* α′-InAg3 (Pm-3m): PET-OMAD-S (machine-learned potential) (remark: without LO-TO splitting) highest-frequency Γ mode without LO–TO splitting 157 cm^-1
* linzhiite (iron disilicide), uniaxial strain ε = +2% along [001]: LAK density of states N(E) averaged over approximately E_F ± 0.2 eV 0.379 states/eV per atom, mean Fermi speed 2.662 10⁵ m/s, elastic strain energy 6.386 meV/atom, σ_uniaxial (tensile > 0) 8.320 GPa
* CuV3N (Pm-3m): r2SCAN density of states N(E) averaged over approximately E_F ± 0.2 eV 0.953 states/eV per atom
* Cu2ScNaCl6 (R-3): HSE06 calculated electronic band gap 3.7 eV
* Ru4Al3Ge (P4/mmm), on the lattice of Fe4Al3Ge: AM05 density of states N(E) averaged over approximately E_F ± 0.2 eV 0.556 states/eV per atom
* GaAu2Mn (Fm-3m): LDA net spin moment 1.0 Bohr magnetons per atom
* GaNbTiC (P-6m2): PET-OMat-S (machine-learned potential) elastic modulus C44 114.0 GPa, Hill-averaged Poisson ratio 0.230, polycrystalline longitudinal sound velocity 6.622 km s⁻¹, S-wave velocity of the polycrystalline material 3.922 km s⁻¹, Debye characteristic temperature from elastic data 533.4 K
* NbHfSi (Ima2): PBEsol electrical resistivity at 300 K 29 micro-ohm cm
* ordered WZrS3.5Se0.5 (P3m1): HSE06+D3(BJ) density of states N(E) averaged over approximately E_F ± 0.4 eV 0.201 states/eV per atom
* ordered Cs0.5Li0.5I (P4/nmm): PBEsol static dielectric constant κ 8
* ordered KLi2As0.5Sb0.5 (Pmm2): PBEsol+D3 calculated electronic band gap 0.8 eV
* InPt2Sc (P4/mmm): PBEsol density of states N(E) averaged over approximately E_F ± 0.2 eV 0.432 states/eV per atom, isotropic shear modulus μ (Hill approximation) 49.81 GPa, E_VRH 135.4 GPa, elastic modulus C11 194.5 GPa, elastic modulus C12 158.8 GPa, elastic modulus C13 119.0 GPa
* ordered K1.5Rb0.5PdO2 (Cm): r2SCAN mass density 4.801 g/cm³, mean nearest-neighbour (NN) spacing 2.336 Å, lattice parameter along the a axis 9.216 Å, cell parameter along the b axis 6.088 Å, lattice constant c 6.294 Å, angle β between the conventional lattice vectors a and c 110.0 deg
* Nb2Mg3O8 (R-3m): r2SCANh atomic volume 12 Å^3/atom
* NiAs-type RhBi (P63/mmc): r2SCAN+SOC calculated electronic band gap 0.0 eV; vs experiment: band gap 0 eV (B8_1, a metal, no gap)
* Y2Zn2NiPtGe4 (C222): HSE06 atomic volume 17 Å^3/atom